First-principles data

Si-substituted wurtzite Al0.75Sc0.25N (cation-site fraction 6.25%) with compensating cation vacancies (cation-site fraction 2.08%), stress-free, one quasi-random Al32Sc12Si3N48 cell, uniform polarization reversal through the layered hexagonal structure by LDA (remark: the same calculation in r2SCAN+rVV10 missed its lab check; real films switch at far lower fields) => E_c (intrinsic, max. path slope, forward) 14.7 MV/cm, backward-switching intrinsic E_c, from the steepest gradient of the energy–polarization path 15.9 MV/cm
gaseous SeH(OMe)⁺, doublet, cation of: hydrido(methoxo)selenium by ωB97X-D3(BJ) => distance from central Se to ligand H 1.477 Å, Se–O distance 1.706 Å, angle between the Se–H and Se–O bonds 93 degrees
InGaZnO4 (space group P2/m), F on O's site next to N on O's site, Ga and Zn ordered in rows, charge 0, on the O site with 2 Ga at 1.88 to 2.15 Å and 2 Zn at 1.97 Å and the O site with 2 Ga at 1.89 to 1.90 Å and 2 Zn at 1.99 to 2.34 Å by r²SCAN => Bader charge on a single Zn atom at 2.8 Å from the defect centre 1.35 e, Bader charge on a single Ga atom at 2.9 Å from the defect centre 1.83 e, Bader charge on a single O atom at 3.0 Å from the defect centre -1.31 e, Bader charge on a single Zn atom at 3.0 Å from the defect centre 1.26 e, Bader charge on a single O atom at 3.2 Å from the defect centre -1.27 e, Bader charge on a single O atom at 3.8 Å from the defect centre -1.30 e
amorphous In-Ga-Zn oxide (In:Ga:Zn = 3:1:1), O atom (bonded to 2 In and 2 Ga; 3.59 Å from the defect) at an O vacancy (charge +2; the missing O was bonded to 2 In and 2 Zn; nearest metals Zn at 2.2 Å, In at 2.4 Å, In at 2.5 Å, Zn at 2.7 Å and Ga at 3.4 Å) by r²SCAN (remark: not checked against measurements; a learned potential made the glass; without the cell's charged background, about 0.2 eV higher per unit of positive charge; with the core hole its sign may differ) => O 1s XPS binding energy shift (initial-state approximation) referenced to the mean of all O sites in the defect-free film 0.57 eV, O 1s binding energy shift in the initial-state approximation, relative to the same atom without the defect 0.22 eV
one Cu atom on free-standing monolayer 1H-NbS2 with one S vacancy in the upper face, where it lands from below by rev-vdW-DF2 => q_Bader(Cu) 0.43 e, atomic moment of copper by Hirshfeld analysis 0.00 μB, total magnetic moment 0 μB, shortest Cu-S distance 2.20 Å, shortest Cu-Nb distance 2.82 Å
NH3-assisted oxidation by H2O2 in water of the Si-Ge bond in a Si(GeH3)(OH)2-GeH3 cluster representing SiGe, 3 further explicit waters, etchant at 1 mol/L, its parts already together, multistep oxidation by r²SCAN-D4/SMD//B3LYP-D4 (remark: this method missed its lab check) => free energy of the pre-reaction complex with respect to the isolated reactants at 25 °C 3.3 kJ mol⁻¹, first transition-state free energy with respect to infinitely separated reactants (silicon–oxygen bond formation and hydrogen transfer, 25 °C) 32.9 kJ mol⁻¹, ΔG(INT) vs. separated reactants (adduct, 25 °C) 17.2 kJ mol⁻¹, ΔG(TS2) vs. separated reactants (Ge–O forming, Si–Ge and O–O breaking, H transfer, 25 °C) 7.4 kJ mol⁻¹, relative free energy of the product complex (PC) at 25 °C, with the sum of the isolated reactants set to zero -446.6 kJ mol⁻¹
disilicon dinitride oxide, primary N recoil, sinoite structure, axes c < b < a, bonded to 3 Si, 200-atom cell at 0 K, kicked along [0.34 0.45 -1], 51° from pointing at a bonded neighbour, on a line that passes 1.3 Å from the Si atom 1.1 Å ahead, one trajectory after a recoil of 17.2 eV by r²SCAN molecular dynamics => minimum O–Si distance reached in the cell 1.54 Å, shortest Si-Si interatomic distance in the supercell during the trajectory 2.58 Å
cubic gallium monoarsenide, substitutional Sn on the Ga site (Sn_Ga) by DD-RSH-CAM (remark: this method missed its lab check) => most positive thermodynamically stable charge state 1 e, lowest value of q among the stable charge states 0.00 e
near-interface regular oxygen atom, a-HfO2 on a-InGa3Zn2O8, 5.8 Å into the amorphous HfO2 from interface 1, total charge +1, reaction: O-H → H on another O, sought towards the channel's middle by r²SCAN + harmonic transition-state theory (remark: one path at one site in one model; the reactants have a lower arrangement; only H's modes are counted; no tunnelling; not checked against measurements) => hydrogen-to-deuterium isotope effect on the forward reaction rate at 125 °C 3.8, hydrogen-to-deuterium isotope effect on the forward reaction rate at 400 °C 2.3
amorphous In-Ga-Zn oxide (In:Ga:Zn = 1:2:1), O atom (bonded to 1 In, 1 Ga and 1 Zn at 1.81 to 2.15 Å), defect-free, quenched sample 4 by LAK on r²SCAN geometries (remark: such values missed their lab check; a learned potential made the glass; the sign means little, as η is near 1) => oxygen-17 quadrupolar coupling C_Q -4.17 MHz
pristine iridium (111) substrate, surface Ir atom (bonded to 9 Ir, and to 2 C of the adsorbate; level with the adsorbate-free surface's top heavy atom; one of 2 alike) beside intact adsorbed benzotriazole, coverage 0.98 per nm² by r²SCAN+rVV10 => shortest Ir-Ir bond distance 2.62 Å, longest Ir-Ir bond distance 2.79 Å, distance from Ir to the nearest C atom of the adsorbate 2.27 Å, max. Ir-C bond length (substrate-adsorbate) 2.29 Å
tetragonal (P42/nmc) Hf0.5Zr0.5O2:La with La at a cation-site fraction of 6.25% and compensating V_O at an O-site fraction of 1.56%, clamped to the polar phase's (111) plane at -2% biaxial strain, in its own lowest orientation, one quasi-random Hf15Zr15La2O63 cell by r²SCAN+rVV10 (remark: the tetragonal cell is distorted, and is tetragonal only on average) => average QTAIM atomic charge of La 2.15 e, average QTAIM atomic charge of Hf 2.72 e, average QTAIM atomic charge of Zr 2.69 e, average QTAIM atomic charge of O -1.36 e
bare (100) surface of MgO, etch step SF4(g) → F (on 1 Mg) + SF3 (on 2 Mg and 1 O) (SF4 breaking its S-F bond), 1.41 nm² cell by r²SCAN+rVV10 => slab HOMO energy vs. vacuum before the reaction step -5.46 eV, energy of the lowest unoccupied state of the initial slab, referenced to vacuum -1.39 eV, dipole change Δμ per cell along the outward surface normal (adsorbed-product state minus starting surface) -0.75 e Å
complex formation in water (C2H6O7P2²⁻ + [Fe(H2O)6]³⁺ ⇌ [Fe(C2H7O7P2)(OH)(H2O)4]⁺ + H2O), ligand, in any protonation state: 1-hydroxyethane-1,1-diphosphonate by ωB97M-V/C-PCM//B3LYP-D4 with no outer waters (remark: the same calculation in ωB97M-V/SMD missed its lab check) => log stability constant (log₁₀ K) at 25 °C 37.2
hydroxylated alpha-Al2O3 (0001) carrying 15.3 × 10¹⁴ bridging OH/cm², gain peak (mostly the umbrella of CH3 bonded to Si) in the infrared difference spectrum (after less before, reacting groups only, field normal to the surface, 20 cm-1 line width) of the step O-H* + SiMe2(NMe2)2 → O-SiMe2(NMe2)* + HNMe2, 1.4 nm² cell by r²SCAN+rVV10 (remark: such values missed their lab check in r2SCAN+rVV10; the product may have lower forms) => wave number (harmonic) 1251 cm^-1
amorphous mixed oxide of indium, gallium and zinc in the atomic proportions 1:3:2, O atom (bonded to 2 Ga and 1 Zn; 3.08 Å from the defect) at an O vacancy holding one H (charge -1; as H on metal; the missing O was bonded to 3 Ga; nearest metals Ga at 1.6 Å, Ga at 1.8 Å, Ga at 2.1 Å, Ga at 3.4 Å and Ga at 3.6 Å) by r²SCAN (remark: such values missed their lab check; a learned potential made the glass; metals trap two of the electrons, and in HSE06 such forms are almost never as stable as charge +1) => oxygen-17 quadrupolar coupling C_Q 5.97 MHz, EFG asymmetry parameter η 0.70
(10-14) MgCl2, reaction Mg* + 2 Cl* + 2 HNMe2(g) → Mg vacancy + Mg(NMe2)2(g) + 2 HCl(g) at a top Mg atom (originally bonded to 5 Cl), 1.56 nm² cell by RPBE//r²SCAN+rVV10 (remark: r2SCAN+rVV10 missed its lab check on which materials etch) => overall energy of reaction per atom etched 5.21 eV
single Cu adatom on Ta(110) with 0.25 ML Pb substituted into the top layer by transition-state theory on RPBE with r²SCAN+rVV10's prefactor (remark: not checked against measurements; the added element's arrangement is assumed; the prefactor is assumed, and may be tenfold off) => exchange rate per path with a surface atom at 25 °C 1.0 s⁻¹, exchange rate per path with a surface atom at 100 °C 330 s⁻¹, exchange rate per path with a surface atom at 250 °C 230000 s⁻¹, exchange rate per path with a surface atom at 400 °C 8.7e+06 s⁻¹
rutile TiO2 with 2 Ga for Ti and 1 O vacancy in 8 formula units, lowest arrangement found, (001) film at 0% biaxial strain, space group Cm, the ideal rutile cell's axes a ≤ b by LDA (remark: not checked against measurements) => a-axis lattice constant 4.550 Å, b-axis length 4.550 Å, unit cell parameter c 2.946 Å, V per formula unit 30.48 Å3, max. cell-angle deviation from 90° 1.8 degrees
a free-standing (001) film of 6 cation layers cut from monoclinic (P21/c) Hf0.5Zr0.5O2, Hf and Zr in alternate planes, with 1 × (O replaced by 2 Cl) on each face per 27 Å² cell by one-shot HSE06 on r²SCAN+rVV10 orbitals and geometries (remark: not checked against measurements; the k-mesh can miss a band edge) => ionisation energy on the higher-vacuum-level side 9.06 eV, ionization potential (IP) at the face with the lower vacuum level 8.65 eV, χ (face with higher E_vac) 4.07 eV, electron affinity E_ea of the termination with the lower vacuum energy 3.66 eV, calculated energy band gap (counting any surface states) 5.0 eV
additional copper atom in the amorphous Si4O5N2 matrix, charge +1, mean over cells' lowest sites by r²SCAN (remark: a learned potential made the glass) => q_Bader(Cu) 0.61 e, total magnetic moment 0 μB
Si36N22C28H54 model of a-SiCN:H at 39 at% H, reaction Si-CH3 + HCl → Si-Cl + CH4 of one molecule with one Si-CH3 bond, at one 1.87 Å bond picked for a low transition state and for a low product, with the attacked Si bonded to 2 N and 2 C, and the leaving C to 3 H and 1 Si at angles of 110°, 111° and 113° to the bond by rev-vdW-DF2 on r²SCAN+rVV10 geometries (remark: barely checked against measurements; the glass is a bond-switching model; probably about 0.2 eV too low, to judge by coupled cluster on molecules; the highest of 2 saddles) => saddle-point energy (isolated molecule + pristine glass taken as zero) 0.76 eV, activation energy E_a from the lowest-energy pre-reaction state at the bond 0.68 eV
pair of neutral Ni and Mo atoms in vacuum, lowest electronic state found, classical scattering by the repulsive part of the potential, Mo striking Ni at rest, by laboratory energy by scalar-relativistic r²SCAN (remark: not checked against measurements) => cross-section for nuclear stopping at an energy of 263 eV 460 eV Å², cross-section for nuclear stopping at an energy of 790 eV 887 eV Å², cross-section for nuclear stopping at an energy of 2635 eV 1700 eV Å², cross-section for nuclear stopping at an energy of 7904 eV 2740 eV Å²
diamond cubic elemental silicon, complex formed by a Cl interstitial and substitutional As (Cl_i–As_Si), in its lowest form at each charge by DD-r²SCAN => V_rel (q = 0) 21.5 Å3, lowest (most negative or least positive) strain derivative of the formation energy among defect orientations, (001) biaxial tension, q = 0 -183 meV/%, (dE_f/dε_∥)_max over orientations, (001) biaxial strain, tension positive, q = 0 -161 meV/%, strain derivative of the defect formation energy for uniaxial stress along [110] (tensile strain positive), charge state 0, minimum over defect orientations -189 meV/%, highest slope of formation energy vs. tensile strain among defect orientations, uniaxial stress along [110], charge 0 18 meV/%